Task: estimate the r2SCAN+rVV10 result for Sc2SnTe4 (C2/m).
Answer: band centre from the valence band top (filled shells, Te 5s) -11.33 eV, electrons per atom (filled shells, Te 5p) 4.6 and band centre from the valence band top (filled shells, Te 5p) -2.79 eV

Task: estimate the r2SCAN+rVV10 result for NaAgSnCl$_{4}$ (Imma).
Answer: band centre from the valence band top (filled shells, Cl 3p) -2.88 eV

Task: estimate the r2SCAN+rVV10 result for Na2HgSnI6 (R3).
Answer: band centre from the valence band top (filled shells, I 5p) -1.77 eV

Task: estimate the r2SCAN+rVV10 result for TlOsHCl$_{6}$ (Cm).
Answer: band centre from the valence band top (filled shells, H 1s) -7.46 eV, electrons per atom (filled shells, Cl 3p) 5.3 and band centre from the valence band top (filled shells, Cl 3p) -3.41 eV

Q: What does r2SCAN+rVV10 give for Li2PbPdCl8 (P-1)?
A: The band centre from the valence band top (filled shells, Cl 3p) is -1.91 eV.

Q: What does r2SCAN+rVV10 give for NiGeSe$_{3}$ (C2/m)?
A: The band centre from the valence band top (filled shells, Se 4p) is -3.25 eV.

Q: What does r2SCAN+rVV10 give for K$_{3}$Ac$_{3}$SnS$_{8}$ (R$\bar{3}$m)?
A: The band centre from the valence band top (filled shells, Sn 5s) is -6.64 eV, the electrons per atom (filled shells, Sn 5p) is 1.9, the electrons per atom (filled shells, S 3p) is 4.8 and the band centre from the valence band top (filled shells, S 3p) is -0.97 eV.

Q: What does r2SCAN+rVV10 give for ordered Cs$_{1.5}$Li$_{0.5}$CeTe$_{3}$ (C2/m)?
A: The band centre from the valence band top (filled shells, Te 5s) is -9.61 eV, the electrons per atom (filled shells, Te 5p) is 4.7 and the band centre from the valence band top (filled shells, Te 5p) is -1.05 eV.

Q: What does r2SCAN+rVV10 give for Pr$_{2}$TeS$_{2}$ (P$\bar{3}$m1)?
A: The band centre from the valence band top (filled shells, S 3p) is -2.31 eV.

Task: estimate the r2SCAN+rVV10 result for AuSbS$_{3}$ (P2$_{1}$/c).
Answer: band centre from the valence band top (filled shells, S 3p) -2.63 eV

Q: What does r2SCAN+rVV10 give for Tl$_{3}$ScPu$_{2}$Se$_{6}$ (C2/m)?
A: The band centre from the valence band top (filled shells, Pu 5f) is -0.59 eV, the electrons per atom (filled shells, Se 4p) is 4.5 and the band centre from the valence band top (filled shells, Se 4p) is -2.54 eV.

Task: estimate the r2SCAN+U result for Cs$_{2}$NpI$_{5}$Br (I4mm).
Answer: band centre from the valence band top (filled shells, I 5p) -1.17 eV, electrons per atom (filled shells, Br 4p) 5.4 and band centre from the valence band top (filled shells, Br 4p) -1.86 eV

Q: What does r2SCAN+rVV10 give for C$_{3}$H$_{9}$Br$_{3}$P$_{2}$ (P2$_{1}$/c)?
A: The band centre from the valence band top (filled shells, Br 4p) is -1.89 eV.

Q: What does r2SCAN+rVV10 give for RbSnS$_{3}$ (P$\bar{1}$)?
A: The band centre from the valence band top (filled shells, S 3p) is -2.15 eV.

Q: What does r2SCAN+rVV10 give for CsLa$_{2}$AgSe$_{4}$ (Cmcm)?
A: The band centre from the valence band top (filled shells, La 4f) is -1.10 eV, the electrons per atom (filled shells, Se 4p) is 4.8 and the band centre from the valence band top (filled shells, Se 4p) is -1.77 eV.

Task: estimate the r2SCAN+rVV10 result for RaThSb2 (R-3m).
Answer: band centre from the valence band top (filled shells, Sb 5p) -1.42 eV

Q: What does DFT (r2SCAN) give for KNd$_{2}$CuS$_{4}$ (Cmcm)?
A: The band centre from the valence band top (filled shells, S 3p) is -2.69 eV.

Task: estimate the r2SCAN+rVV10 result for K$_{2}$Sn$_{3}$Cl$_{8}$ (C2/m).
Answer: band centre from the valence band top (filled shells, Cl 3p) -2.47 eV

Q: What does r2SCAN+U+rVV10 give for Tl$_{3}$TiCl$_{6}$ (P2$_{1}$/c)?
A: The band centre from the valence band top (filled shells, Cl 3p) is -3.06 eV.

Q: What does r2SCAN+rVV10 give for ordered K$_{1.5}$Na$_{0.5}$ThSe$_{3}$ (C2/m)?
A: The band centre from the valence band top (filled shells, Se 4p) is -1.39 eV.

Q: What does r2SCAN+rVV10 give for CsTlZn$_{2}$Cl$_{8}$ (R$\bar{3}$)?
A: The band centre from the valence band top (filled shells, Zn 3d) is -5.34 eV, the electrons per atom (filled shells, Cl 3p) is 5.6 and the band centre from the valence band top (filled shells, Cl 3p) is -1.82 eV.

Q: What does r2SCAN+U give for AgNpBr$_{5}$ (C2/c)?
A: The band centre from the valence band top (filled shells, Br 4p) is -1.78 eV.

Q: What does r2SCAN+rVV10 give for BaYAgTe$_{3}$ (Cmcm)?
A: The band centre from the valence band top (filled shells, Te 5s) is -10.80 eV, the electrons per atom (filled shells, Te 5p) is 4.9 and the band centre from the valence band top (filled shells, Te 5p) is -2.29 eV.

Task: estimate the r2SCAN+U+rVV10 result for Tl$_{3}$Mn$_{2}$SnCl$_{9}$ (P$\bar{3}$m1).
Answer: band centre from the valence band top (filled shells, Sn 5s) -4.53 eV, electrons per atom (filled shells, Sn 5p) 1.3, electrons per atom (filled shells, Cl 3p) 5.5 and band centre from the valence band top (filled shells, Cl 3p) -2.97 eV

Task: estimate the r2SCAN+rVV10 result for Cs2PbZn2Te4 (C2/m).
Answer: band centre from the valence band top (filled shells, Zn 3d) -7.00 eV, electrons per atom (filled shells, Te 5s) 1.8, band centre from the valence band top (filled shells, Te 5s) -10.64 eV, electrons per atom (filled shells, Te 5p) 5.0 and band centre from the valence band top (filled shells, Te 5p) -1.91 eV

Task: estimate the DFT (r2SCAN) result for wurtzite-stannite Cu$_{2}$ZnSiSe$_{4}$.
Answer: band centre from the valence band top (filled shells, Se 4p) -3.99 eV

Task: estimate the DFT (r2SCAN) result for RaLuAgS$_{3}$ (C2/m).
Answer: band centre from the valence band top (filled shells, S 3p) -2.56 eV

Q: What does r2SCAN+rVV10 give for CeAgH$_{2}$Br$_{8}$ (P$\bar{1}$)?
A: The band centre from the valence band top (filled shells, H 1s) is -4.88 eV, the electrons per atom (filled shells, Br 4p) is 5.2 and the band centre from the valence band top (filled shells, Br 4p) is -1.64 eV.

Task: estimate the DFT (r2SCAN) result for BaGa$_{2}$GeS$_{6}$ (P1).
Answer: band centre from the valence band top (filled shells, Ge 4s) -9.73 eV, electrons per atom (filled shells, Ge 4p) 2.2, electrons per atom (filled shells, S 3p) 4.7 and band centre from the valence band top (filled shells, S 3p) -1.96 eV

Task: estimate the r2SCAN+rVV10 result for FrCuThS$_{3}$ (Cmcm).
Answer: band centre from the valence band top (filled shells, S 3p) -2.41 eV

Task: estimate the r2SCAN+rVV10 result for BaYAuSeS$_{2}$ (Cmcm).
Answer: band centre from the valence band top (filled shells, Se 4p) -2.72 eV, electrons per atom (filled shells, S 3p) 5.0 and band centre from the valence band top (filled shells, S 3p) -2.57 eV

Task: estimate the r2SCAN+U+rVV10 result for Li2CeMnCl8 (P2/m).
Answer: band centre from the valence band top (filled shells, Cl 3p) -2.46 eV